Computed values

Formula; Symmetry; Method; Result; experiment
cubic W2Cu3Ga8; I-43d; DFT (r2SCAN); "mean Bader basin volume (W) 17.2 Å³; mean Bader basin volume (Cu) 13.9 Å³; mean Bader basin volume (Ga) 16.9 Å³"; -
Cu2PdO4; C2/m; r²SCAN+U; "nearest neighbours (Cu–O) 1.87 Å; nearest neighbours (Pd–O) 2.00 Å"; -
KAgPu2Cl8; P2/m; r²SCAN+rVV10; sizes of spin moments (with spin-orbit coupling, Pu) 4.52 μB; -
monoclinic K6AuH2F3; C2/m; r²SCAN shifted to the HSE06 gap; "onset of direct absorption at 1 per μm 3.55 eV; calculated onset above band gap 0.15 eV; onset of direct absorption at 10 per μm 3.57 eV; direct absorption at 589 nm 0.00 per μm; efficiency of an ideal solar cell 0.5 μm thick by direct absorption 1.0 %"; -
BaCuAl6; P4/mmm; DFT (r2SCAN); "electrons per atom (filled shells, Ba 5p) 5.9; band centre from the Fermi level (filled shells, Ba 5p) -13.37 eV; electrons per atom (filled shells, Cu 3d) 9.7; band centre from the Fermi level (filled shells, Cu 3d) -3.98 eV; electrons per atom (filled shells, Al 3p) 2.3; band centre from the Fermi level (filled shells, Al 3p) -3.11 eV"; -
Ca5PbBr12; C2/m; r²SCAN + SOC; "valence spin splitting 0.00 meV; valence spin splitting coefficient α 0.00 eV Å; conduction spin splitting 0.00 meV; conduction spin splitting coefficient α 0.00 eV Å"; -
Hf3VTe8; R-3m; r²SCAN+rVV10; "mean Bader basin volume (Hf) 14.7 Å³; mean Bader basin volume (V) 12.2 Å³; mean Bader basin volume (Te) 38.8 Å³"; -
triclinic TlRe3Se4Cl2; P-1; r²SCAN+rVV10; "field gradient Vzz (Tl) -5.39 ×10²¹ V/m²; field gradient's asymmetry (Tl) 0.32"; -
rhombohedral YAl3Ge3; R-3; DFT (r2SCAN); "permittivity at 633 nm (ε1) 14; permittivity at 633 nm (ε2) 14"; -
Ta3FeN; Cmcm; DFT (r2SCAN); volume 13.8 Å³ per atom; -
cubic boracite Mg3B7O13Cl; -; r²SCAN shifted to the HSE06 gap; "refractive index at long wavelengths 1.65; electronic permittivity 2.73; refractive index at 589 nm 1.66; Abbe number 88; onset of direct absorption at 1 per μm 8.30 eV; calculated onset above band gap 0.33 eV"; refractive index = 1.6714 (β-boracite, cubic, at 589 nm, phase stable above 265 C)
tetragonal MnCo3; I4/mmm; DFT (r2SCAN); "colour CIELAB (L*) 81; colour CIELAB (a*) 0.00; colour CIELAB (b*) 5; colour CIELAB (C*) 5"; -